{"formula": "gas-phase dissociation GaCl3(PMe3)⁻ → GaCl2(PMe3)⁻ + Cl", "xc": "ωB97M-V//ωB97X-D3(BJ)", "remark": "not checked against measurements", "dissociation energy at 0 K [eV]": 2.84}